Calculated properties

Formula & Symmetry & Functional & Lowest Γ-point phonon frequency excluding acoustic modes (imaginary reported as negative) [cm-1] \\
\hline
tetragonal TiCuCoAl & P4mm & GGA-PBEsol & 149.3 \\